Simulation summary

When Ag2Ba3Ge3 (Cmcm) is calculated with r2SCAN, the states at the Fermi level is 0.57 per eV per atom. We ran r2SCAN on B2Nb2Ru5Sc (Cmmm) and found that its states at the Fermi level per eV per atom of its element (Sc 3d) is 0.27, its states at the Fermi level per eV per atom of its element (Nb 4d) is 0.45, its states at the Fermi level per eV per atom of its element (Ru 4d) is 0.39 and its states at the Fermi level per eV per atom of its element (B 2p) is 0.14. We ran r2SCAN on CaF4Zn (Cmc2_1) and found that its electrons per atom (filled shells, Zn 3d) is 10, its band centre from the valence band top (filled shells, Zn 3d) is -2.95 eV, its electrons per atom (filled shells, F 2p) is 5.8 and its band centre from the valence band top (filled shells, F 2p) is -2.69 eV. We ran HSE06 on Bi2Sb3 (Cm) and found that its calculated band gap is 0.0 eV. When Ca2Mn2NP2 (C2/m) is calculated with r2SCAN, the plasma frequency is 2.27 eV, the rms Fermi velocity is 4.25 ×10⁵ m/s, the resistivity times mean free path is 40.8 ×10⁻¹⁶ Ω m², the lowest plasma frequency is 0.36 eV, the highest plasma frequency is 3.86 eV and the resistivity times mean free path along best axis is 14.1 ×10⁻¹⁶ Ω m². When Ca3Fe2Mo2O12 (P1) is calculated with HSE06, the sizes of the largest moments within atomic spheres (Fe) is 3.99 μB and the sizes of the largest moments within atomic spheres (O) is 0.14 μB. When β-LaS3Yb is calculated with r2SCAN, the colour CIELAB (L*) is 53, the colour CIELAB (a*) is -2, the colour CIELAB (b*) is -2 and the colour CIELAB (C*) is 3. We ran r2SCAN on Ag3VO4 (Pmn21) and found that its hole mass (along c) is 1.1 m_e, its hole mass (along a) is 2.0 m_e and its hole mass (along b) is 6.1 m_e. We ran r2SCAN+rVV10 on RbSrYCl6 (P-31c) and found that its quadrupole coupling size (Sr) is 16.7 MHz, its highest NQR line (Sr) is 2.79 MHz, its field gradient Vzz (Y) is 0.25 ×10²¹ V/m², its field gradient's asymmetry (Y) is 0.00, its field gradient Vzz (Cl) is 3.09 ×10²¹ V/m² and its field gradient's asymmetry (Cl) is 0.83. When KCaPuBr6 (P-31c) is calculated with r2SCAN+rVV10, the formation energy is -2.1 eV/atom. We ran r2SCAN+rVV10 on AgBiKRb (Amm2) and found that its electron density of states mass is 0.22 m_e, its effective density of conduction states at 300 K is 2.5e+18 per cm³, its distance to the next conduction band is 0.27 eV, its hole mass is 2.5 m_e, its hole density of states mass is 4.1 m_e and its effective density of valence states at 300 K is 2.1e+20 per cm³. We ran r2SCAN on IrLaNiPSn (P4/nmm) and found that its bulk modulus is 145 GPa. When La4SnSbN (Cmcm) is calculated with r2SCAN+rVV10, the states at the Fermi level per eV per atom of its element (N 2p) is 0.059. We ran r2SCAN on N6Na3Np2V (C2/m) and found that its sizes of spin moments (with spin-orbit coupling, Np) is 1.31 μB, its sizes of spin moments (with spin-orbit coupling, V) is 1.22 μB and its net spin moment (with spin-orbit coupling) is 3.83 μB per formula unit. When Ga4In3Sn (Pmmn) is calculated with r2SCAN, the formation energy is 0.1 eV/atom. We ran r2SCAN+U+rVV10 on ordered K0.5Na0.5FeCl4 (C2/m) and found that its electron density of states mass is 23 m_e, its effective density of conduction states at 300 K is 2.7e+21 per cm³, its distance to the next conduction band of its spin is 0.00 eV, its hole mass is 6.8 m_e, its hole density of states mass is 6.5 m_e and its effective density of valence states at 300 K is 4.1e+20 per cm³.